Simulation summary

formula & symmetry & case & theory & remark & result \\
\hline
Zn0.67Mg0.33O in the NaCl (B1) structure with 4.17% indium on the metal sites and compensating metal vacancies on 2.08% of them & - & zero external stress, random alloy modelled by one Zn29Mg16In2O48 SQS & r²SCAN+rVV10 & - & O effective coordination number 5.8; average bond length of O 2.120 Å \\
I-for-H exchanged 4H-SiC(000-1) (12.2 per nm²) starting from one H on every top C & - & reaction H(surface) + 1/2 I2(g) → I(surface) + 1/2 H2(g), 0.98 nm² supercell & rev-vdW-DF2//r²SCAN+rVV10 & r2SCAN+rVV10 missed its lab check on metals; a rebuilt layer, which a real surface needn't reach; on the hexagonally stacked one of this polytype's two terraces & mean reaction energy between zero coverage and this coverage 1.57 eV \\
CH3CH2OH(ads) → CH3CHOH(ads) + H(ads) on Mo(110) at a C6H6 precoverage of 1.7 nm⁻² & - & supercell area of 1.75 nm² & RPBE//rev-vdW-DF2 & not checked against measurements & ΔrE for separately adsorbed species 0.00 eV \\
AlCl3 adsorbed on Al-terminated θ-CuAl2(001) precovered with 6.8 I per nm² & - & 1.46 nm² cell & optB88-vdW//rev-vdW-DF2 & the same calculation in rev-vdW-DF2 missed its lab check on clean surfaces; the surface itself rearranges; it binds differently on the clean surface & weakening of adsorption relative to the clean surface (positive if weaker) 1.12 eV \\
bare Al(111) & - & Ni atom (in C3NiO3; bonded to 3 C, and to 3 Al of the surface) of the adsorbed product of the step Ni(CO)4 → Ni(CO)3* + CO*, coverage 0.91 per nm² & r²SCAN on r²SCAN+rVV10 geometries & the product may have lower forms & Bader effective charge of nickel in the ground state -0.23 e; Bader charge on core-ionised Ni, counting the hole's positive charge 0.14 e; number of electrons gained by the adsorbate on core-hole formation from Bader analysis, which overestimates the charge transfer 0.53 \\
As2GaIn & - & PKA on the Ga sublattice, single 15.7 eV PKA trajectory in CuAu-ordered zinc blende, 144-atom cell, T = 0 K, struck atom bonded to 4 As, kick [-0.61 -1 0.69] at 12° from the nearest bond, line passing 0.5 Å from the As atom 2.4 Å ahead & r²SCAN molecular dynamics & - & PE at 58.98 fs, referenced to the perfect lattice 6.63 eV; PE at 87.72 fs, referenced to the perfect lattice 9.05 eV; PE at 132.87 fs, referenced to the perfect lattice 11.01 eV; PE at 192.89 fs, referenced to the perfect lattice 12.78 eV; PE at 290.39 fs, referenced to the perfect lattice 10.81 eV; PE at 440.39 fs, referenced to the perfect lattice 9.56 eV \\
non-crystalline InGaZnO4 carrying 6.9 OH per nm² of surface & - & C atom (in C11H24N3Zr; bonded to 3 H and N; one of 6 alike) of reacted ZrCp(NMe2)3 (turned into C11H24N3Zr (with H from the slab, on Ga and O)), adsorbate coverage of 0.86 per nm² & r²SCAN ΔSCF on r²SCAN+rVV10 geometries & not checked against measurements; one small patch, and a learned potential made the glass; the surface is metastable, as it has a lower form; other products may be lower & C 1s BE shift vs. C bonded to 3 H and N in ZrCp(NMe2)3(g) 0.34 eV \\
P21/c HfO2 with 6.25% of the cations replaced by Sn & - & in-plane lattice fixed to the polar phase's (111) plane at +2% biaxial strain, most stable orientation of this phase, one Hf30Sn2O64 special quasirandom structure & PBEsol & not checked against measurements & energy referenced to the polar Pca21 film -14.7 meV per formula unit \\
Hf0.5Zr0.5O2:Tm (Pca2₁, 6.25% cation-site substitution, 1.56% of O sites vacant for charge balance) & - & zero pressure, single Hf15Zr15Tm2O63 SQS realization, lowest switching path found with all atoms free to move independently, 32 f.u. & r²SCAN & not checked against measurements & activation barrier for ferroelectric switching 41.1 meV per formula unit \\
Ni2Si & Pnma & Fe on Ni's site, the lowest of the inequivalent sites & optB86b-vdW on r²SCAN geometries & - & magnetic moment on the Fe atom 1.21 μ_B \\
theta-alumina & #12 & V_Al-H_i associate, charge -1, spin 1/2, on the Al site with 4 O at a mean 1.77 Å, about Cs symmetry, nucleus: Al with 4 O at 1.75 to 1.80 Å, 3.13 Å from the atom with the most spin, mean of 2 alike & DD-PBE0 on HSE06 geometries & - & ²⁷Al quadrupolar coupling constant 5.81 MHz; ∫(ρ↑ − ρ↓) dV over the atom's Voronoi cell -0.001 electrons \\
β-Si3N4 & P63/m & Tc on Si's site, net spin 1 μB at charge -2 and 0 μB at charge -3, in a metastable form at charge -2 & r²SCAN & one charge is never the lowest (negative U); such values missed their lab check & structural relaxation energy of the q = -2 state from the atomic positions of the q = -3 state 0.74 eV; Huang–Rhys factor on the q = -2 potential energy surface, starting from the q = -3 structure 17; effective vibrational quantum ħΩ at charge -2 along the generalized coordinate Q between charge states -2 and -3 35 meV; structural relaxation energy of the q = -3 state from the atomic positions of the q = -2 state 0.77 eV; Huang–Rhys factor on the q = -3 potential energy surface, starting from the q = -2 structure 17; effective vibrational quantum ħΩ at charge -3 along the generalized coordinate Q between charge states -2 and -3 38 meV \\
hydroxyl-covered β-Ga2O3(010) surface bearing 5.8 terminal and 5.8 bridging OH groups nm⁻² & - & reaction O-H* + AlCl3 → O-AlCl2* + HCl (first ligand exchange), 1.37 nm² supercell & HSE06-D3(BJ)//r²SCAN+rVV10 & r2SCAN+rVV10 missed its lab check on barriers; a lower path may exist; the saddle may be that of another motion & activation energy referenced to an intermediate 1.15 eV; energy of the transition state above the separated reactants -2.10 eV; reverse activation barrier with an intermediate as starting state 1.08 eV \\
gaseous CuF(hfac) & - & name: fluoro(hexafluoroacetylacetonato)copper & G0W0@ωB97X-D3(BJ)//ωB97X-D3(BJ) & not checked against measurements & EB of occupied level 43 (numbered from the HOMO, degenerate levels grouped) 38.9 eV \\
α-cristobalite SiO2(101) with 4.9 single Si-OH groups per nm² & - & reaction O-V(NEtMe)3* → O-V(NEtMe)(NMeCHMe)* + HNEtMe (hydrogen transfer between ligands; following O-H* + V(NEtMe)4 → O-V(NEtMe)3* + HNEtMe; the grafted V is bonded to one O of the surface), 1.63 nm² supercell & transition-state theory on r²SCAN+rVV10 & not checked against measurements & base-10 logarithm of the barrier-crossing rate constant in s⁻¹ at 100 °C -8.6; base-10 logarithm of the barrier-crossing rate constant in s⁻¹ at 200 °C -4.1; base-10 logarithm of the barrier-crossing rate constant in s⁻¹ at 300 °C -1.2; base-10 logarithm of the barrier-crossing rate constant in s⁻¹ at 400 °C 0.9 \\
baddeleyite-type hafnium oxide & - & point defect Fe_i, defect charge +2, spin magnetic moment 2 μB & PBEsol & - & separation between the iron atom and each of its 4 nearest oxygen atoms 1.88 Å; separation between the iron atom and each of its 2 nearest hafnium atoms 2.50 Å \\